compound  case  method  remark  isotropic part of the ¹¹⁵In hyperfine interaction [MHz]  ¹¹⁵In anisotropic HF coupling A_aniso (A∥ = A_iso + 2A_aniso) [MHz]
cubic In2O3  Mn_In, charge 0, spin 2, on the In site with 6 O at a mean 2.19 Å, about C2 symmetry, nucleus: In with 6 O at 2.13 to 2.28 Å, 3.77 Å from the atom with the most spin, mean of 2 alike  DD-PBE0 on HSE06 geometries  the isotropic part lacks core polarization  10.1  0.61